Crystal, System, Functional, Remark, Result
"aqueous Ge–H oxidation of germanium, modeled as a Ge(GeH3)2(OH)-H cluster, with peracetic acid as the oxidant", "3 extra explicit waters, c(etchant) = 1 mol/L, oxidation in one step", PBE0-D3(BJ)/SMD//B3LYP-D4, "this method missed its lab check; B3LYP-D4 and ωB97M-V disagree, so the saddle may be misplaced; ωB97M-V's barriers for Ge and SiGe are far above those from measured etch rates", "Gibbs energy barrier at 25 °C (largest rise from the reactants or any minimum reached first) 85.2 kJ/mol; log10 of the Eyring rate per bond in s⁻¹ (25 °C, 1 mol/L of etchant) -2.1"
Si-O bond-breaking step in wet etching of Al silicate by aqueous OH⁻ (cluster model Si(OH)3-OAl(OH)2(H2O)), "3 additional explicit water molecules, 1 M etchant, associative mechanism", LC-ωPBE-D3(BJ)/SMD//B3LYP-D4, "this method missed its lab check; the metal has fewer neighbors than in many solids, so may react far more easily than its film; the metal may hold too few waters; forms with a further bridge, which can be much lower, were left out", "Gibbs energy barrier at 25 °C (largest rise from the reactants or any minimum reached first) 109.5 kJ/mol; log10 of the Eyring rate per bond in s⁻¹ (25 °C, 1 mol/L of etchant) -6.4"
HF2⁻-induced Si–O bond scission in Si(CH3)(OH)2–OSi(OH)3 (low-k OSG cluster model) in aqueous solution, "3 additional explicit water molecules, 1 M etchant, associative mechanism", PBE0-D3(BJ)/SMD//B3LYP-D4, this method missed its lab check, "Gibbs energy barrier at 25 °C (largest rise from the reactants or any minimum reached first) 54.7 kJ/mol; log10 of the Eyring rate per bond in s⁻¹ (25 °C, 1 mol/L of etchant) 3.2"
OH⁻ attack on a Si(OH)2F-OSiH3 cluster representing SiO2 with Si–O bond rupture in aqueous medium, "no further explicit waters, etchant at 1 mol/L, associative path", PBE0-D3(BJ)/SMD//B3LYP-D4, "this method missed its lab check; with so few waters the separated reactants lie too high, so the etchant seems too reactive", "Gibbs energy barrier at 25 °C (largest rise from the reactants or any minimum reached first) 58.5 kJ/mol; log10 of the Eyring rate per bond in s⁻¹ (25 °C, 1 mol/L of etchant) 2.5"
Hf–O bond cleavage by HF in the hafnium silicate cluster model Hf(OH)3-OSi(OH)3 in aqueous solution, "3 added explicit waters, c(etchant) = 1 mol/L, via initial addition of the new group to the metal", ωB97M-V/C-PCM//B3LYP-D4, "this method missed its lab check; the metal has fewer neighbors than in many solids, so may react far more easily than its film; the metal may hold too few waters; ωB97M-V's barriers on metals are below measured ones; forms with a further bridge, which can be much lower, were left out", "Gibbs energy barrier at 25 °C (largest rise from the reactants or any minimum reached first) 74.7 kJ/mol; log10 of the Eyring rate per bond in s⁻¹ (25 °C, 1 mol/L of etchant) -0.3"
the aqueous cleavage of the Si-N bond of Si(NHSiH3)(NH2)2-NH2 (a cluster model of silicon nitride) by water, "3 further explicit waters, in pure water, associative path", r2SCAN-D4/SMD//B3LYP-D4, this method missed its lab check; ωB97M-V's Si-N barriers are far below those from measured etch rates, "Gibbs energy barrier at 25 °C (largest rise from the reactants or any minimum reached first) 66.3 kJ/mol; log10 of the Eyring rate per bond in s⁻¹ (25 °C, in pure water) 1.2"
the aqueous cleavage of the Ge-Ge bond of Ge(GeH3)F2-GeH3 (a cluster model of germanium) by HF2⁻, "3 further explicit waters, etchant at 1 mol/L, an alternative to the lowest path found, associative path", LC-ωPBE-D3(BJ)/SMD//B3LYP-D4, "this method missed its lab check; rough, as a constrained structure stands in for a saddle; ωB97M-V's barriers for Ge and SiGe are far above those from measured etch rates", Gibbs energy barrier at 25 °C (largest rise from the reactants or any minimum reached first) 157.6 kJ/mol
Si-C cleavage by HF2⁻(aq) in Si(OH)3-CH2CH2SiH3 (cluster model for SiC or SiCO), "3 further explicit waters, etchant at 1 mol/L, an alternative to the lowest path found, dissociative path", LC-ωPBE-D3(BJ)/SMD//B3LYP-D4, this method missed its lab check; the vibrations don't confirm a saddle, Gibbs energy barrier at 25 °C (largest rise from the reactants or any minimum reached first) 184.7 kJ/mol
the aqueous cleavage of the Si-Cl bond of Si(OSiH3)2(OH)-Cl (a cluster model of SiO2 with leftover Cl) by HF2⁻, "3 further explicit waters, etchant at 1 mol/L, an alternative to the lowest path found, associative path", LC-ωPBE-D3(BJ)/SMD//B3LYP-D4, this method missed its lab check, Gibbs energy barrier at 25 °C (largest rise from the reactants or any minimum reached first) 46.1 kJ/mol
HF-assisted hydrolysis of the Si–F bond in Si(OH)F2-F in aqueous solution, "microsolvated by 3 extra waters, 1 mol/L etchant, associative route, not the most favorable path found", PBE0-D3(BJ)/SMD//B3LYP-D4, this method missed its lab check, Gibbs energy barrier at 25 °C (largest rise from the reactants or any minimum reached first) 55.8 kJ/mol
H3PO4-mediated Si–N bond cleavage in the Si(NH2)2F-NHSiH3 cluster model of SiN_x in water, "no further explicit waters, etchant at 1 mol/L, associative path", DLPNO-CCSD(T)/CBS//B3LYP-D4 plus ωB97M-V/SMD solvation, "this method missed its lab check; probably overstates the barrier, as another protonated group would leave first; ωB97M-V's Si-N barriers are far below those from measured etch rates", "Gibbs energy barrier at 25 °C (largest rise from the reactants or any minimum reached first, even off the path) 56.5 kJ/mol; log10 of the Eyring rate per bond in s⁻¹ (25 °C, 1 mol/L of etchant) 2.9"
the aqueous cleavage of the Si-N bond of Si(OH)3-N(SiH3)2 (a cluster model of silicon nitride) by water (helped by NH4⁺), "3 further explicit waters, etchant at 1 mol/L, associative path", ωB97M-V/C-PCM//B3LYP-D4, this method missed its lab check; ωB97M-V's Si-N barriers are far below those from measured etch rates, "Gibbs energy barrier at 25 °C (largest rise from the reactants or any minimum reached first) 103.3 kJ/mol; log10 of the Eyring rate per bond in s⁻¹ (25 °C, 1 mol/L of etchant) -5.3"
"aqueous cleavage of the Si-O bond of SiF-O at a corner of the cage Si4O6, whose other corners bear H (a cluster model of SiO2) by acid hydrolysis with H3O⁺", "3 additional explicit water molecules, 1 M etchant, associative mechanism", ωB97M-V/C-PCM//B3LYP-D4, "this method missed its lab check; probably too high, as the hydronium must stay beside the bond", "Gibbs energy barrier at 25 °C (largest rise from the reactants or any minimum reached first) 72.4 kJ/mol; log10 of the Eyring rate per bond in s⁻¹ (25 °C, 1 mol/L of etchant) 0.1"
"GeF3-H + H2O2 reaction (Ge–H oxidation, aqueous)", "stepwise oxidation mechanism, 3 additional explicit waters, etchant concentration 1 mol/L", PBE0-D3(BJ)/SMD//B3LYP-D4, this method missed its lab check; ωB97M-V's barriers for Ge and SiGe are far above those from measured etch rates, "Gibbs energy barrier at 25 °C (largest rise from the reactants or any minimum reached first) 100.5 kJ/mol; log10 of the Eyring rate per bond in s⁻¹ (25 °C, 1 mol/L of etchant) -4.8"
the aqueous cleavage of the Si-O bond of SiF3-OSi(OH)3 (a cluster model of SiO2) by HF with H3PO4, "3 further explicit waters, etchant at 1 mol/L, its parts already together, associative path", ωB97M-V/SMD//B3LYP-D4, this method missed its lab check, "Gibbs energy barrier at 25 °C (largest rise from the reactants or any minimum reached first) 34.6 kJ/mol; log10 of the Eyring rate per bond in s⁻¹ (25 °C, 1 mol/L of preassociated etchant) 6.7"
Si-Si bond cleavage in SiH2(SiH3)-SiH3 (a cluster model of silicon) by HF in aqueous solution, "no further explicit waters, etchant at 1 mol/L, direct path with no adduct", ωB97M-V/C-PCM//B3LYP-D4, this method missed its lab check, "Gibbs energy barrier at 25 °C (largest rise from the reactants or any minimum reached first) 191.1 kJ/mol; log10 of the Eyring rate per bond in s⁻¹ (25 °C, 1 mol/L of etchant) -20.7"